Simulation summary

At the r2SCAN+rVV10 level, a single Pd adatom on Co(0001) (unreacted with the surface) (remark: this method missed its lab check) shows a binding energy relative to the free atom (positive = bound) of 3.89 eV. According to HSE06 ΔSCF on r2SCAN+rVV10 geometries, a Ta atom (in Cl4Ta; bonded to 4 Cl, and to 2 O of the surface) of reacted TaCl5 (split into Cl4Ta (on In and O) and Cl (on Ga)) on a-InGaZnO<sub>4</sub> (6.9 OH/nm²) (at a coverage of 0.86/nm²) (remark: not checked against measurements; one small patch, and a learned potential made the glass; the surface is metastable, as it has a lower form; other products may be lower; less sure for a transition metal in a compound) has a Ta 4f7/2 chemical shift referenced to the tantalum atom bonded to 5 Cl in the free TaCl<sub>5</sub> molecule of -2.40 eV. According to r2SCAN+rVV10, RuO4 adsorbed on amorphous Si<sub>3</sub>N<sub>4</sub> with 4.3 NH<sub>2</sub> and 4.3 NH per 100 Å² of surface (in-plane cell area 1.16 nm²) (remark: an electron probably moves on adsorption; its electronic state is in doubt; one patch of a glass that a learned potential made; the slab has a lower form) has a shortest adsorbate–surface O–Si distance (O of the adsorbate, Si of the surface) of 1.71 Å, a shortest adsorbate–surface Ru–N distance (Ru of the adsorbate, N of the surface) of 2.25 Å, a maximum relative elongation of the molecule's Ru–O bonds on adsorption of 12 % and a total Bader charge of the adsorbed molecule of -1.37 e. At the HSE06 hybrid DFT level, Fe on Cd's site in wurtzite CdSe in P63mc (remark: spin-orbit coupling matters here, and is left out; less sure for a partly filled d or f shell; this method missed its lab check) shows a (0/1+) level relative to the valence band maximum of 0.36 eV and a (0/1+) level's depth below the conduction band minimum of 1.22 eV. In experiments on CdSe (P63mc), the defect level above the valence band is 0.64 eV (for Fe, single donor (0/+)) and the defect level above the valence band is 0.64 eV (for Fe, donor (0/+), substitutional on cation site). According to RPBE//PBE0-D3(BJ), the gas-phase reaction SiBr2(CH3)2 → SiBr2CH3 + CH3 (remark: not checked against measurements) has a ΔH_298K of reaction of 328.1 kJ/mol. At the r2SCAN meta-GGA level, P21/m AuAl(010) with 15.0 O atoms per nm², deposited at random and annealed (mean of 2 samples, 160 Å² surface cell, cell with β = 92°) (remark: not checked against measurements; a wider cell would probably scatter more) shows a share of surface-reflected electrons that conserve k∥ of 0.44 and a share of reflected electrons that change band of 0.54. According to transition-state theory on optB88-vdW//r2SCAN+rVV10, the reaction SiPh(OMe)3 → SiPh(OMe)2* + OMe* (SiPh(OMe)3 = trimethoxy(phenyl)silane) on a-Al<sub>2</sub>O<sub>3</sub> (7.2 OH/nm²) (2.22 nm² supercell, gas pressure 10 Pa) (remark: r2SCAN+rVV10 missed its lab check on sticking probabilities; one patch of a glass that a learned potential made; the slab has a lower form; with estimated vibrations) has a log10 k<sub>fwd</sub> (k<sub>fwd</sub> in s⁻¹, adsorbed reactant) at 250 °C of 1.2. At the DFT (PBEsol) level, C atoms randomly occupying interstitial sites in tungsten in Im-3m (N<sub>defects</sub>/N<sub>sites</sub> = 12.0/100) shows an rms displacement u<sub>rms</sub> of atoms from their lattice sites of 0.22 Å, a largest principal strain against the perfect crystal at equal volume (in any cell, uncertain by up to 2 points) of 1.9 % and an average CN (interstitial–W) of 6. At the r2SCAN+rVV10 level, the reaction O-H* + WCl5 → O-WCl4* + HCl on SiOCH model surface of methylated a-SiO<sub>2</sub> (2.8 Si-CH<sub>3</sub>/nm², 1.4 OH/nm²) (in-plane cell area 1.45 nm²) (remark: one patch of a glass that a learned potential made; the slab may have a lower form) shows a Bader partial charge on the reacting H atom in the transition-state structure of 0.52 e, a Bader partial charge on the reacting W atom in the transition-state structure of 2.39 e and a Bader partial charge on the reacting Cl atom in the transition-state structure of -0.49 e. At the LC-ωPBE-D3(BJ)/SMD//B3LYP-D4 level, the aqueous cleavage of the Hf-O bond of Hf(OH)3-OZr(OH)3 (a cluster model of doped or mixed HfO2) by water (hydrolytic cleavage in neat water with 3 additional explicit waters) (remark: this method missed its lab check; the metal has fewer neighbors than in many solids, so may react far more easily than its film; the metal may hold too few waters; ωB97M-V's barriers on metals are below measured ones; forms with a further bridge, which can be much lower, were left out) shows an effective activation Gibbs energy at 25 °C (maximum rise above the lowest preceding minimum, reactants included) of 59.9 kJ/mol and a log10 of the Eyring rate constant per bond (s⁻¹) in pure water at 25 °C of 2.3. At the HSE06 on r2SCAN geometries level, a Ga atom (bonded to 4 O; 3.15 Å from the defect) at an O vacancy holding one H (charge +1; as H on metal; the missing O was bonded to 1 In and 2 Zn; nearest metals Zn at 1.9 Å, In at 2.1 Å, Zn at 2.4 Å, Zn at 3.0 Å and Zn at 3.0 Å) in non-crystalline In–Ga–Zn oxide with [In]:[Ga]:[Zn] = 1:3:6 (remark: such values missed their lab check; a learned potential made the glass) shows a gallium-71 quadrupolar coupling C_Q of 11.2 MHz. At the r2SCAN+rVV10 level, the reaction MoO2Cl2 → MoO2Cl* + Cl* at a full inhibitor layer of butanal (bound by butanal → C4H7O* + ½ H2; 5.9 per nm²) on Mo (110), bare (in-plane cell area 1.54 nm²) (remark: not checked against measurements; from a constrained structure, not a true saddle; the adsorbed precursor is ionized, so this holds only at about one per cell; the inhibitors move aside, over an unknown barrier) shows an E<sub>a</sub> from the adsorbed state of 1.66 eV.